DFT results

La3AcSi4O13 (space group No. 2) was studied in r²SCAN, where its incompressibility equals 83 GPa. Within r²SCAN+rVV10, a (001) slab of PtSbAs (space group No. 29) is found to have a surface formation energy of 1.2 J m-2. Within r²SCAN+rVV10, Zn2SnGeN4 (space group No. 7) is found to have a formation energy per atom of -0.3 eV/atom. Within r²SCAN, Ba3ZnO4 (space group No. 25) is found to have an incompressibility of 78 GPa.